Simulation summary

α-cristobalite SiO2(101) with 4.9 single silanols per nm², etch step (*NH)(*O)2SiF + HF(g) + HF(g) → (*O)2SiF2···*NH2 + HF(g) (HF adding across the Si-N back bond, with a second HF as the proton's relay; NH in place of one of the site's O neighbours), 1.63 nm² cell / ωB97M-V//r2SCAN+rVV10 (remark: not checked against measurements) / pre-reaction coadsorption energy of both molecules, negative when bound -0.90 eV / net reaction energy including product desorption, relative to the separated reactants -0.27 eV / most favorable ΔE_r among the sites examined, with reactants and products both at infinite separation -0.51 eV / reaction energy from the separated reactants to the adsorbed products, before desorption -0.74 eV